| Compound | Space group | System | Theory | Remark | Result | observed |
|---|---|---|---|---|---|---|
| Ti2CuAg3 | P-6m2 | -0.75% biaxial strain in the (11-20) plane | HSE03 | - | theoretical VBM–CBM gap 0.0 eV | - |
| KNiF2Cl2 | No. 123 | fixed KTiF2Cl2 cell | DFT-r2SCAN | - | density of electronic states g(E) within roughly 0.2 eV on either side of the Fermi level 0.238 states/eV per atom | - |
| Y6MoO12 | R-3 | -1.5% uniaxial strain along [11-20] | r²SCAN+D3(BJ) | - | theoretical direct gap Eg,dir 2.694 eV | - |
| Tl2SBr3Cl3 | No. 42 | - | DFT-r2SCAN | - | maximum zone-centre vibrational frequency of the computational cell 320.2 cm⁻¹ | - |
| ordered Sn0.25Ge0.375Si0.375 | No. 35 | - | DFT-r2SCAN | - | volume 25 Å3/atom | - |
| LaMg | No. 63 | - | SG4 | - | ΔEf 0.1 eV per atom | LaMg (Pm-3m): formation enthalpy = -5.7 kcal/mol (298 K) |
| BaZn2GeAl | No. 107 | - | DFT-HSE06 | - | elastic stiffness constant C33 96.38 GPa; elastic stiffness constant C44 53.69 GPa; VRH Poisson's ratio 0.191; vL (polycrystal) 4.431 km/s; transverse acoustic velocity vT in polycrystalline form 2.738 km/s; Debye temperature from elastic constants 319.5 K | - |
| Cs2Cd2BrCl5 | Cm | - | DFT-PBEsol | - | lowest zone-centre optic mode frequency (negative when imaginary) 36.52 cm⁻¹; mean electronic dielectric constant ε∞ 3.452; directionally averaged long-wavelength refractive index 1.858 | - |
| LaYV2O8 | No. 82 | (100) in-plane biaxial strain of -3% | DFT-r2SCAN | without LO-TO splitting | ω_max(Γ) 867 cm⁻¹ | - |
| CdSiTeO6 | No. 149 | - | BEEF-vdW | without LO-TO splitting | ω_max(Γ) 706 cm⁻¹ | - |
| HfTaB4 | P6/mmm | - | PET-OMAD-S (machine-learned potential) | - | volume 9 Å3/atom | - |
| Ca2Li3 | No. 164 | - | PET-MAD-S 1.6 (machine-learned potential) | - | lowest zone-centre optic mode frequency (negative when imaginary) 101.2 cm⁻¹ | - |
| TiMoSi2C4 | No. 156 | at a pressure of 4 GPa | PET-OMAD-S (machine-learned potential) | - | volume 11 Å3/atom | - |
| ordered Hg0.25Cd0.75Se0.5Te0.5 | No. 38 | - | DFT-PBEsol | - | bulk modulus 46 GPa | - |
| VIr2Rh | No. 123 | (110) in-plane biaxial strain of +1% | DFT-PBEsol | without LO-TO splitting | ω_max(Γ) 215 cm⁻¹ | - |
| CaMgCu | No. 107 | - | DFT-PBEsol | doubtful | density of electronic states g(E) within roughly 0.2 eV on either side of the Fermi level 0.558 states/eV per atom | - |